First-principles data

* Si3N4 on the polar faces of Al0.25Ga0.75N, N atom (bonded to 1 Al at 1.81 Å and 2 Ga at 1.85 Å; 3.7 Å from the defect's centre; 1.0 Å into the Al0.25Ga0.75N from the interface at the N face (000-1) of Al0.25Ga0.75N) at an N vacancy (charge -1; 2.3 Å into the amorphous Si3N4 from the interface at the N face (000-1) of Al0.25Ga0.75N) in a stack: PBEsol ΔSCF on HSE06 geometries (remark: atoms' shifts narrowly missed their lab check; one small model of the interface; includes a wider rearrangement of the stack; a bond of the stack has broken; a lower structure may be missing) final-state contribution to the N 1s binding-energy shift relative to the mean line inside defect-free Al<sub>0.25</sub>Ga<sub>0.75</sub>N 0.07 eV
* hydroxylated (-111) face of monoclinic-phase HfO<sub>2</sub> bearing 2.3 terminal and 2.3 bridging OH groups per square nanometer, C atom (in C10H24N3W; bonded to N and 3 C; C-N 1.44 Å, C-C 1.53 to 1.54 Å) of the adsorbed product of the step O-H* + W(NtBu)2(NMe2)2 → O-W(NtBu)2(NMe2)* + HNMe2, coverage 0.76 per nm²: r²SCAN ΔSCF on r²SCAN+rVV10 geometries (remark: its lab check passed, but had no case like this; the product may have lower forms) C 1s BE (vs. E<sub>vac</sub> of the adsorbate-free surface, one-point calibration to experiment) 291.20 eV
* reaction Al(Me-amd)(C2H5)2* → Al(C2H5)2* + Me-amd* on Al/Cu-terminated θ-CuAl2(101), Me-amd: N,N'-dimethylacetamidinate: harmonic transition-state theory on optB88-vdW//rev-vdW-DF2 (remark: the same calculation in rev-vdW-DF2 missed its lab check on barriers) log10 k<sub>f</sub>(200 °C) in s⁻¹ 11.2, log10 k<sub>f</sub>(300 °C) in s⁻¹ 11.5, log10 k<sub>f</sub>(400 °C) in s⁻¹ 11.8, 300 °C reverse rate constant per site at unit coverages, log10(k/s⁻¹) 12.5, log10 of the reaction probability per gas-surface collision at 300 °C 0.0
* gaseous Cr(CO)4(OH2), name: aquatetracarbonylchromium: binary-encounter-Bethe (BEB) theory on Hartree-Fock orbitals with an ωB97M-V threshold (remark: not checked against measurements; its ionization threshold is unsure) ⟨σ<sub>ion</sub> v⟩ for Maxwellian electrons at kT_e = 2 eV 8.1e-16 m³/s, ⟨σ<sub>ion</sub> v⟩ for Maxwellian electrons at kT_e = 3 eV 4.1e-15 m³/s, ⟨σ<sub>ion</sub> v⟩ for Maxwellian electrons at kT_e = 5 eV 2e-14 m³/s, ⟨σ<sub>ion</sub> v⟩ for Maxwellian electrons at kT_e = 10 eV 1e-13 m³/s
* GaSb (F-43m) with C on 6.25% of the Sb sites (1.1×10²¹ cm⁻³), periodic array of neutral dopants, at the undoped r2SCAN+rVV10 lattice, no spin-orbit coupling: TASK on r²SCAN geometries (remark: not checked against measurements) doping-induced shift of the lowest level of the split conduction band edge -0.479 eV, Bloch spectral weight of the lowest-lying level of the split CB edge 80 %, shift with doping of the next-to-lowest level of the split conduction band minimum (CBM) 1.546 eV, unfolding weight of the second CBM sublevel in order of increasing energy 11 %
* 5-layer stack of InSe in AbbA BccB AbbA BccB CaaC stacking, sites lettered from the bottom, anions in capitals: LDA (remark: not checked against measurements) E<sub>v</sub> vs. top-surface vacuum level -5.505 eV, conduction band minimum relative to the top vacuum level -4.912 eV
* titanium(III) nitride [Fm-3m, No. 225], (113) facet, unreconstructed, vicinal to Ti-ended (111), lowest-energy edge termination in PBEsol at midway chemical potentials, whose least coordinated atom is N with 3 neighbours, with 1.3 more N atoms per period than the crystal and its terraces would have: r²SCAN+rVV10 on rescaled PBEsol geometries (remark: not checked against measurements) work function φ 4.51 eV; vs expt.: TiN (Fm-3m): work function = 3.75 eV
* extra silver atom in a borosilicate glass with four B to 15 Si atoms, charge +1, mean over cells: r²SCAN (remark: the glass is a bond-switching model) Bader charge on the silver (Ag) atom at the migration transition state 0.75 e, M<sub>tot</sub> (migration transition state) 0.0 Bohr magnetons, first-neighbor distance of Ag at the saddle point for migration 2.27 Å, network deformation energy of the glass in the activated state of the diffusion hop 0.44 eV
* Si_2O≡Si• dangling bond with added SH, near the HfSiO<sub>4</sub>/Si(001) interface, 0.6 Å into the Si from interface 2, the lower (001) face of Si against HfSiO4: HSE06 (remark: one site in one model) M<sub>tot</sub> (spin) for charge state 0 0.00 Bohr magnetons
* clean RuAl(110) surface, ordered monolayer of the thiol C11H25NS (R-SH → RS* + ½ H2, R = 11-aminoundecyl): optB88-vdW on rev-vdW-DF2 geometries (remark: this kind of calculation missed its lab check; r2SCAN+rVV10's magnetism here may be an artefact) surface coverage that minimizes the energy per molecule (out of 3.19, 3.99 and 5.32) 3.99 molecules/nm²
* elementary step SiH<sub>3</sub>CH<sub>3</sub>* → SiH<sub>2</sub>CH<sub>3</sub>* + H* on CoSi(100) (Co/Si termination, Si precoverage 13.7 nm⁻²), 1.17 nm² cell: RPBE//rev-vdW-DF2 activation energy of the reverse reaction from the separately adsorbed products 1.98 eV, apparent activation barrier, referenced to the gas-phase reactant 0.94 eV
* polar orthorhombic (Pca21) HfO2 with La on 6.25% of the cation sites and V on 6.25% of the cation sites, stress-free, one quasi-random Hf28La2V2O64 cell, uniform polarization reversal through the tetragonal structure: r²SCAN (remark: the same calculation in r2SCAN+rVV10 missed its lab check; the tetragonal structure is distorted; real films switch at far lower fields) intrinsic E<sub>c</sub> from the steepest slope of the path (forward) 6.6 MV/cm, homogeneous-switching coercive field from the path's steepest slope, backward 15.8 MV/cm
* a single Pd adatom at an A step (with a square microfacet) of Au(111): transition-state theory on r²SCAN+rVV10 (remark: this method missed its lab check on barriers) terrace site-to-site jump frequency per path at 25 °C 4.4e+09 s⁻¹, terrace site-to-site jump frequency per path at 100 °C 1.4e+10 s⁻¹, terrace site-to-site jump frequency per path at 250 °C 5.3e+10 s⁻¹
* amorphous Al<sub>2</sub>O<sub>3</sub> with a surface OH density of 7.2 nm⁻², F atom (in F5W; bonded to W; accepting 2 H bonds from O; one of 4 alike) of the adsorbed product of the step O-H* + WF6 → O-WF5* + HF, coverage 0.90 per nm²: PBEsol ΔSCF on r²SCAN+rVV10 geometries (remark: not checked against measurements; one small patch, and a learned potential made the glass; the surface is metastable, as it has a lower form; the product may have lower forms) F 1s BE shift (reference: F attached to W in WF<sub>6</sub> vapor) -2.43 eV
* amorphous InGaZnO_x (In/Ga/Zn molar ratio 4/1/1), In atom (bonded to 6 O at 2.06 to 2.43 Å), defect-free, quenched sample 5: r²SCAN (remark: such values missed their lab check, which had only other elements; a learned potential made the glass) ¹¹⁵In NMR quadrupolar coupling parameter C_Q 319 MHz, asymmetry parameter of the nuclear quadrupole interaction 0.48
* Mg on the Sc site at the Σ5 (310)[001] symmetric tilt grain boundary of L1_2 Al<sub>3</sub>Sc, 0.95 solute atoms per nm²: LAK + Landauer transport (remark: the same calculation in r2SCAN missed its lab check on pure metals' clean boundaries; may not be converged) added area-specific resistance vs. the undoped boundary -0.040 fΩ m², specific resistance (resistance × area) 1.77 fΩ m², mean probability of electron backscattering at the interface 50.5 %, Landauer conductance per unit area 0.2857 ×10¹⁵ S/m²
* interstitial H in non-crystalline In-Ga oxide of metal ratio In:Ga = 1:1, 180-atom sample no. 3: HISS + transition-state theory with r²SCAN prefactors (remark: a learned potential made the glass; the activation energy is too high, to judge by measurements) log10 of the pre-exponential factor of the diffusion coefficient in cm²/s, q = +1, from 100 to 400 °C -0.8
* reaction SiH3N(CH3)2* → N(CH3)2* + SiH3* on Si-terminated IrSi(011) (axes b < a < c) precovered with 7.6 Si per nm², 1.57 nm² cell: RPBE//rev-vdW-DF2 E<sub>a</sub> from the adsorbed reactant 0.33 eV, apparent activation barrier, referenced to the gas-phase reactant 0.39 eV
* amorphous InGaZnO_x (In/Ga/Zn molar ratio 1/4/1), Zn atom (bonded to 5 O; to 4 O without the defect; 2.57 Å from the defect) at an O vacancy holding one H (charge -1; as H on metal; the missing O was bonded to 2 Ga; nearest metals Ga at 1.9 Å, Ga at 2.3 Å, Zn at 2.6 Å, Ga at 2.9 Å and Zn at 3.0 Å): LAK on r²SCAN geometries (remark: such values missed their lab check; a learned potential made the glass; metals trap two of the electrons, and in HSE06 such forms are almost never as stable as charge +1) nuclear quadrupole coupling constant C_Q of ⁶⁷Zn 24.1 MHz
* Ge-doped cubic BN (F-43m) with 6.25% of the N sites substituted (5.3×10²¹ cm⁻³), periodic array of neutral dopants, at the undoped r2SCAN lattice, site symmetry -43m, no spin-orbit coupling: LAK on r²SCAN geometries (remark: not checked against measurements; another form is close in energy, and other methods may prefer it; its carriers are neither clearly free nor bound) dopant-induced shift of the lowest split conduction-band-edge level in the minority spin channel -0.139 eV, spectral weight carried by the lowest level split from the bottom of the conduction band, for minority spin 29 %, ΔE<sub>CBM</sub> (doped − undoped, 2nd-lowest sublevel, minority spin) 0.193 eV, minority-spin spectral weight of the second-lowest CBM sublevel 64 %
* amorphous indium gallium oxide with an atomic In:Ga ratio of 1:5, O atom (bonded to 1 In and 3 Ga at 1.83 to 2.62 Å), defect-free, quenched sample 5: r²SCAN (remark: such values missed their lab check; a learned potential made the glass) ¹⁷O quadrupole coupling constant (C_Q) 4.05 MHz, asymmetry parameter of the nuclear quadrupole interaction 0.74
* cubic boron monoarsenide, K substituting for B: DD-RSH-CAM (remark: not converged with the cell's size) E(+/0) - E<sub>VBM</sub> 0.40 eV, E<sub>CBM</sub> - E(+/0) 1.40 eV, E(0/-) - E<sub>VBM</sub> 0.93 eV, E<sub>CBM</sub> - E(0/-) 0.86 eV, E(-/2-) - E<sub>VBM</sub> 1.42 eV, E<sub>CBM</sub> - E(-/2-) 0.37 eV
* 2H-aluminium nitride, pair made of Zr substituting for Al and H at an interstitial site, charge +1, spin 1/2, about Cs symmetry, nucleus: N with 4 Al at 1.89 to 1.90 Å, 2.29 Å from the atom with the most spin: DD-PBE0 on HSE06 geometries (remark: this charge is never the stable one) isotropic part of the nitrogen-14 hyperfine tensor 8.49 MHz, nitrogen-14 anisotropic hyperfine parameter (A∥ − a)/2 3.67 MHz, ¹⁴N quadrupole coupling constant e²qQ/h -0.10 MHz, spin density integrated over the atom's Voronoi cell 0.066 electrons
* a shorted capacitor of polar (Pca21) Hf0.5Zr0.5O2 (111) between Ru(0001) electrodes, 6 cation planes thick, ordered alloy, hcp Ru strained to fit the film, abrupt single-domain model, polarization counted from cubic fluorite, with Sc in place of all the outermost cations and 1/2 O removed for each outermost cation at its top interface, at the bottom electrode: LDA on r²SCAN+rVV10 geometries (remark: the same calculation in r2SCAN+rVV10 missed its lab check; includes any change in the interface's bonding) change in electron Schottky barrier height on polarization reversal (P away from minus toward the electrode) -0.15 eV